First-principles data

Ga atom dissolved interstitially in amorphous Zr<sub>41</sub>Si<sub>11</sub>N<sub>48</sub>, initially placed in the largest voids and relaxed, averaged over sites; RPBE on r²SCAN geometries (remark: the same calculation in r2SCAN missed its lab check; a learned potential made the glass; the glass settled further at some sites; some hops end in hardly any well; single hops understate the barrier to diffusion); min E<sub>m</sub> (single hop) 1.10 eV; solution energy at the saddle point of the lowest-barrier hop, relative to bulk Ga 1.85 eV